- Al2AsSb (Aem2): MACE-MPA-0 (machine-learned potential) bulk modulus K 62 GPa
- Pt-Al compound Pt$_5$Al$_7$ (Amm2, orthorhombic): EAM (force field) bulk modulus K 160 GPa
- BeHg$_3$S$_2$Te$_2$ (R3m, rhombohedral): SG4 bulk modulus K 52 GPa
- RbK4CuSb2 (R-3m): GGA-PBEsol bulk modulus K 17 GPa
- CaMgPd$_2$Si$_2$ (calcium magnesium palladium silicide) (P$\bar{3}$m1, trigonal): GGA-PBEsol bulk modulus K 87 GPa
- MnCo2InN (P4/mmm): MACE-MPA-0 (machine-learned potential) bulk modulus K 174 GPa
- Lu$_3$AlO (lutetium aluminum oxide) (Pm$\bar{3}$m, cubic): GGA-PBEsol bulk modulus K 99 GPa
- In4Sb2Se9 (Cm): PET-OMAD-S+D3(BJ) (machine-learned potential) bulk modulus K 48 GPa
- P2Se3 (P-3m1): vdW-DF3-opt2 bulk modulus K 42 GPa
- VAg3 (I4/mmm): GGA-PBEsol (remark: not the ground state) bulk modulus K 115 GPa
- Ti-Ni-Ga compound Ti$_3$Ni$_2$Ga$_3$ (P$\bar{6}$2m, hexagonal): MACE-MPA-0 (machine-learned potential) bulk modulus K 133 GPa
- Sc$_6$TeO$_4$ (C2/m, monoclinic): GGA-PBEsol bulk modulus K 114 GPa